Simulation summary

YPtP (P-6m2); PBEsol + spin-orbit coupling; unscreened plasma frequency 4.3 eV; r.m.s. band velocity at the Fermi level 0.57 ×10⁶ m/s; N(E_F) for both spins 0.40 per eV per atom; λ_ep 0.47; transport e-ph coupling strength (λ_tr) 0.50; phonon energy at which the cumulative transport electron-phonon coupling reaches half its total 15 meV
Sr₂LaIrO₆ (P2₁/c); r2SCAN; cell volume per atom 14.7 Å^3/atom
W3MoS8 (P-6m2); r2SCAN; hole polaron binding energy (Fröhlich model) 0.2 meV; Fröhlich binding energy for electrons 0.3 meV
NiCoMnF₆ (P4₂nm); r2SCAN+U; hull distance 3 meV per atom; theoretical density 4.42 g/cc
CaGaSn (P6₃/mmc); PBEsol + spin-orbit coupling; intrinsic resistivity at 300 K 42.0 micro-ohm cm
Ba3SrMg4F16 (Cm), holes; r2SCAN + spin-orbit coupling (remark: The holes are so heavy that they may hop rather than move in bands, which the calculation assumes); Seebeck coefficient S at T = 300 K and doping concentration 1e+18 cm⁻³ 714 μV K⁻¹; Seebeck coefficient S at T = 300 K and doping concentration 1e+19 cm⁻³ 515 μV K⁻¹; Seebeck coefficient S at T = 300 K and doping concentration 1e+20 cm⁻³ 316 μV K⁻¹; Seebeck coefficient S at T = 300 K and doping concentration 1e+21 cm⁻³ 109 μV K⁻¹
Ba5Re3O15Cl (P63cm), at 300 K; r2SCAN; κ_lat (a axis) 0.71 W/m-K; κ_ph ∥ b 0.71 W/m-K; lattice thermal conductivity along [001] 0.87 W/m-K
AgIn3P2Te2 (P-4m2), electrons; HSE06 + spin-orbit coupling; (S²σ/τ)_max at T = 600 K subject to abs(S) ≥ 100 μV/K 2.9 ×10¹⁰ W/(m K² s); (S²σ/τ)_max at T = 900 K subject to abs(S) ≥ 100 μV/K 7.0 ×10¹⁰ W/(m K² s)